{"compound": "a-SiO2 substrate with 4.1 Si-CH3 sites per square nanometre", "system": "reaction RuCp2 → Ru(C5H5)* + C5H5* (opening one of the surface's Si-O bonds; RuCp2 = bis(cyclopentadienyl)ruthenium), 1.45 nm² cell, gas at 10 Pa", "method": "transition-state theory on HSE06-D3(BJ)//r²SCAN+rVV10", "remark": "r2SCAN+rVV10 missed its lab check on sticking probabilities; may include the release of crowding strain; one patch of a glass that a learned potential made; the saddle may be that of another motion; the slab may have a lower form", "Arrhenius activation energy of the reaction from the adsorbed state (250 °C) [eV]": 4.60, "log10 of the rate constant of the reaction from the adsorbed state in s⁻¹ (250 °C)": -31.8, "log10 of the reverse rate constant in s⁻¹ (250 °C)": 10.1, "log10 of the forward rate per site in s⁻¹, ignoring the reverse reaction (250 °C)": -39.0}
{"compound": "a-HfO2 with chemisorbed Mo(NMe2)3 (OH: 6.7 nm⁻², bound through O, formed from Mo(NMe2)4 + O-H* with HNMe2 released)", "system": "reaction Mo(NMe2)3* + H2 → MoH(NMe2)2* + HNMe2, 1.19 nm² cell, gas at 10 Pa", "method": "transition-state theory on r²SCAN+rVV10", "remark": "not checked against measurements; one patch of a glass that a learned potential made; the precursor's own reaction is doubtful", "log10 of the net rate per site in s⁻¹, ignoring competing reactions (150 °C)": -4.8, "log10 of the net rate per site in s⁻¹, ignoring competing reactions (250 °C)": -3.4, "log10 of the net rate per site in s⁻¹, ignoring competing reactions (350 °C)": -2.4, "log10 of the net rate per site in s⁻¹, ignoring competing reactions (450 °C)": -1.7}
{"compound": "clean Ru(0001)", "system": "tris(acetylacetonato)ruthenium adsorbed, 1.57 nm² cell", "method": "transition-state theory on r²SCAN+rVV10", "remark": "crowded by its periodic images; the adsorbed molecule has a nearly broken bond", "Arrhenius activation energy of molecular desorption (250 °C) [eV]": 4.97, "log10 of the prefactor of molecular desorption in s⁻¹ (250 °C)": 22.9, "log10 of the rate constant of molecular desorption in s⁻¹ (150 °C)": -36.3, "log10 of the rate constant of molecular desorption in s⁻¹ (250 °C)": -24.9, "log10 of the rate constant of molecular desorption in s⁻¹ (350 °C)": -17.3, "log10 of the rate constant of molecular desorption in s⁻¹ (450 °C)": -11.8}
{"compound": "clean Cu(111)", "system": "reaction [C3H7O]* + HfCp(NMe2)3 → NMe2* + [C3H7O]Hf(C5H5)(NMe2)2 (HfCp(NMe2)3 = (cyclopentadienyl)tris(dimethylamido)hafnium) at a full inhibitor layer of isopropanol (bound by iPrOH → C3H7O* + ½ H2; 3.4 per nm²), less one molecule per cell,, 1.48 nm² cell", "method": "r²SCAN+rVV10", "reacting Hf-O distance at the transition state [Å]": 2.09, "reacting Hf-N distance at the transition state [Å]": 3.14, "reacting N-Cu distance at the transition state [Å]": 1.97}